First-principles data

Calculations on the Si(001) slab with an additional 4 N and 2 H (model 738584) with PBEsol yield a net change in energy since the start of -0.58 eV.